r²SCAN run on IrCuZn3 [C2/m, no. 12] finished: ρλ along the worst axis = 22.8 ×10⁻¹⁶ Ω m²
r²SCAN run on Ba2Sr3GaAl5 [P-6m2] finished: volume = 29.9 Å³ per atom
r²SCAN run on Mg2Co5AlB2 [P4/mbm] finished: average Bader charge of Mg = 1.61 e, average Bader charge of Co = -0.81 e, average Bader charge of Al = 1.77 e, average Bader charge of B = -0.48 e
r²SCAN run on Ba2HfVS6 [Fm-3m] finished: net spin moment = 0.10 Bohr magnetons per atom
r2SCAN+rVV10 run on SnPTe3 [Pc, no. 7] finished: ⟨V_Bader⟩(Sn) = 26.8 Å^3, ⟨V_Bader⟩(P) = 19.0 Å^3, ⟨V_Bader⟩(Te) = 37.1 Å^3
r²SCAN run on YNi3As2 [P-3m1, no. 164] finished: plasma frequency ωp = 4.82 eV, Fermi velocity vF (rms) = 4.95 ×10⁵ m/s, bulk resistivity × electron mean free path = 10.8 ×10⁻¹⁶ Ω m², lowest Drude plasma frequency = 4.25 eV, plasma frequency along the direction where it is highest = 5.08 eV, best-axis ρλ = 9.45 ×10⁻¹⁶ Ω m²
r²SCAN run on MnTi3S6 [R-3, no. 148] finished: volume = 18.3 Å³ per atom
r²SCAN run on VRhIr [Cmcm] finished: ε1 at 633 nm = -1.1, imaginary dielectric function ε2(633 nm) = 55
r2SCAN+rVV10 run on C12H8N2O4S2 [C2/c, no. 15] finished: electron occupation of the 2p subshell per carbon atom = 2.8, occupied C 2p band centre relative to the VBM = -4.71 eV, electron occupation of the 1s subshell per hydrogen atom = 0.7, occupied H 1s band centre relative to the VBM = -5.77 eV, electron occupation of the 2p subshell per oxygen atom = 4.4, occupied O 2p band centre relative to the VBM = -3.41 eV
r2SCAN+rVV10 run on ZrNiBi [Pmma] finished: heat of formation = -0.41 eV atom⁻¹
r2SCAN+rVV10 run on BaZrBr6 [C2/m] finished: ⟨V_Bader⟩(Ba) = 29.3 Å^3, ⟨V_Bader⟩(Zr) = 12.6 Å^3, ⟨V_Bader⟩(Br) = 38.8 Å^3
r2SCAN shifted to the HSE06 gap run on Li2HgAlF8 [Cmmm, no. 65] finished: refractive index in the long-wavelength limit = 2.07, optical dielectric constant = 4.30, long-wavelength refractive-index anisotropy = 1.058, birefringence at a wavelength of 589 nm = 0.783, direct optical absorption onset E_onset at 1 μm⁻¹ = 1.91 eV, calculated absorption onset energy minus bandgap = 0.04 eV
r²SCAN run on Fe2WAl [Fm-3m] finished: ε1 at 633 nm = 7.5, imaginary dielectric function ε2(633 nm) = 24
r²SCAN run on Ag2RhIn [P4/mmm, no. 123] finished: Fermi-level DOS projected onto Ag 4d orbitals (per eV per Ag atom) = 0.024, Fermi-level DOS projected onto Rh 4d orbitals (per eV per Rh atom) = 0.35, Fermi-level DOS projected onto In 5s orbitals (per eV per In atom) = 0.057, Fermi-level DOS projected onto In 5p orbitals (per eV per In atom) = 0.24
r²SCAN run on Tl4V2O7 (thallium pyrovanadate) [P-3m1, no. 164] finished: electron effective mass in the ab plane = 1.3 m_e, electron effective mass along c = 8.9 m_e
r2SCAN+U shifted to the HSE06 gap run on YbFeTeO6 [P-31c] finished: direct optical absorption onset E_onset at 1 μm⁻¹ = 4.04 eV, calculated absorption onset energy minus bandgap = 0.46 eV, direct optical absorption onset E_onset at 10 μm⁻¹ = 4.15 eV, direct absorption coefficient at 589 nm = 0.00 per μm, η_max of an ideal 0.5 μm thick solar cell (direct transitions only) = 0.0 %
r²SCAN run on Hf3Sb [I-4] finished: heat of formation = -0.44 eV atom⁻¹
r²SCAN run on Ca6Ag2P [P21/c] finished: shortest Ca–P distance = 2.78 angstrom, shortest Ca–Ag distance = 3.10 angstrom
r²SCAN run on Pb2Cu7(AsO4)6 [P-1, no. 2] finished: Pugh ratio (K/G) = 2.22, longitudinal wave velocity = 4.97 km/s, vt = 2.64 km/s, Debye velocity = 2.95 km/s, Debye characteristic temperature = 378 K, minimum phonon thermal conductivity = 1.1 W/mK
r2SCAN+rVV10 run on K2Ac2NpS6 [C2/m, no. 12] finished: volume = 31.7 Å³ per atom
r2SCAN shifted to the HSE06 gap run on SrCuScS3 [P2_1/m, no. 11] finished: calculated absorption onset energy minus bandgap = 0.87 eV, direct optical absorption onset E_onset at 10 μm⁻¹ = 3.12 eV, direct absorption coefficient at 589 nm = 0.61 per μm, η_max of an ideal 0.5 μm thick solar cell (direct transitions only) = 11.5 %
r²SCAN run on Mn2Rh4GaAl [P4/mmm, no. 123] finished: plasma frequency ωp = 4.02 eV, Fermi velocity vF (rms) = 4.27 ×10⁵ m/s, bulk resistivity × electron mean free path = 14.0 ×10⁻¹⁶ Ω m², lowest Drude plasma frequency = 3.93 eV, plasma frequency along the direction where it is highest = 4.06 eV, best-axis ρλ = 13.7 ×10⁻¹⁶ Ω m²
r²SCAN run on Sr3SF3 [R-3, no. 148] finished: rigidity modulus = 30.0 GPa, Young's modulus = 75.5 GPa, Poisson ratio (ν) = 0.26, density = 3.79 g/cm3, hydrostatic bulk modulus = 51.6 GPa, elastic anisotropy index Aᵁ = 0.04
r²SCAN run on Dy4Ir7Ge6 [Im-3m], 193Ir Mössbauer spectrum finished: ⟨δ⟩ relative to Ir metal = -0.18 mm/s
r2SCAN+rVV10 run on Na2Y2NpSe6 [C2/m, no. 12] finished: b-axis electron effective mass = 2.1 m_e, effective mass of electrons along the crystallographic a axis = 6.5 m_e
r²SCAN run on AgBiZnF6 [P-31c, no. 163] finished: valence-band separation Ev1 − Ev2 = 0.00 eV
r²SCAN run on Y4N2Te2S [C2/m, no. 12] finished: b-axis electron effective mass = 0.24 m_e, electron effective mass along a direction 8° from [100] = 4.6 m_e, electron effective mass at 8° from c* = 16 m_e
r2SCAN+U run on AgCuF3 [C2/c, no. 15] finished: ⟨V_Bader⟩(Ag) = 18.1 Å^3, ⟨V_Bader⟩(Cu) = 8.6 Å^3, ⟨V_Bader⟩(F) = 11.8 Å^3
r²SCAN run on Y3MgIn [Cmcm, no. 63] finished: elastic constant C44 = 55.0 GPa, elastic constant C55 = 20.5 GPa, elastic constant C66 = 54.5 GPa
r2SCAN+rVV10 run on Na3La3ZrTe8 [R-3m, no. 166] finished: calculated minimum direct band gap = 1.29 eV, calculated Eg^SOC = 1.03 eV
r²SCAN run on Ti16C5N3 [Cm, no. 8] finished: shortest Ti–N distance = 2.05 angstrom, shortest Ti–C distance = 2.07 angstrom
r²SCAN run on CaNiSi [P2_1/c, no. 14] finished: average Bader charge of Ca = 1.38 e, average Bader charge of Ni = -0.93 e, average Bader charge of Si = -0.45 e